Calculated properties

1. Zr2CoCuSn2 (#156): PBEsol+DMFT at 600 K with a fixed double counting, paramagnetic gap in the paramagnetic DMFT spectral function 0.0 eV, effective mass enhancement from dynamical mean-field theory 1.20, Sommerfeld coefficient γ per formula unit from DMFT 2.2 mJ/(mol K²), instantaneous local moment (DFT+DMFT) 1.433 μ_B, DMFT persistent local moment 0.08 μ_B
2. MgTi (#67): r2SCAN+DMFT at 600 K with a fixed double counting, paramagnetic gap in the paramagnetic DMFT spectral function 0.0 eV, effective mass enhancement from dynamical mean-field theory 1.20, Sommerfeld coefficient γ per formula unit from DMFT 2.6 mJ/(mol K²), maximum DMFT instantaneous local moment √⟨m_z²⟩ 1.67 μ_B, largest long-lived local moment along one axis in paramagnetic DMFT 0.10 μ_B
3. V2PtC (#194): r2SCAN+DMFT at 600 K with a fixed double counting, paramagnetic gap in the paramagnetic DMFT spectral function 0.0 eV, effective mass enhancement from dynamical mean-field theory 1.16, maximum DMFT instantaneous local moment √⟨m_z²⟩ 1.76 μ_B, largest long-lived local moment along one axis in paramagnetic DMFT 0.11 μ_B
4. Fe3Co4Ge (P4/mmm): PBEsol+DMFT at 600 K with a fixed double counting, paramagnetic gap in the paramagnetic DMFT spectral function 0.0 eV, maximum DMFT instantaneous local moment √⟨m_z²⟩ 2.76 μ_B, largest long-lived local moment along one axis in paramagnetic DMFT 2.54 μ_B
5. TaNbTe4 (#1): PBEsol+DMFT at 600 K with a fixed double counting, paramagnetic gap in the paramagnetic DMFT spectral function 0.0 eV, effective mass enhancement from dynamical mean-field theory 1.00, Sommerfeld coefficient γ per formula unit from DMFT 5.9 mJ/(mol K²), maximum DMFT instantaneous local moment √⟨m_z²⟩ 1.75 μ_B, largest long-lived local moment along one axis in paramagnetic DMFT 0.10 μ_B
6. NiIrO4 (#13), double counting: following, bands: r2scan, kelvin: 600: r2SCAN+DMFT at 600 K, paramagnetic gap in the paramagnetic DMFT spectral function 0.0 eV, DMFT persistent local moment 0.60 μ_B, instantaneous local moment (DFT+DMFT) 1.4 μ_B
7. MgMo2O4 (Fd-3m), u: 4.0, double counting: following, bands: pbesol, kelvin: 600: PBEsol+DMFT at 600 K with U = 4 eV, paramagnetic gap in the paramagnetic DMFT spectral function 0.54 eV, largest long-lived local moment along one axis in paramagnetic DMFT 2.53 μ_B, maximum DMFT instantaneous local moment √⟨m_z²⟩ 2.75 μ_B
8. Hf3Fe2Si3 (#63), double counting: fixed, bands: pbesol, kelvin: 600: PBEsol+DMFT at 600 K with a fixed double counting, paramagnetic gap in the paramagnetic DMFT spectral function 0.0 eV, effective mass enhancement from dynamical mean-field theory 1.24, Sommerfeld coefficient γ per formula unit from DMFT 18.6 mJ/(mol K²), largest long-lived local moment along one axis in paramagnetic DMFT 0.31 μ_B, maximum DMFT instantaneous local moment √⟨m_z²⟩ 1.73 μ_B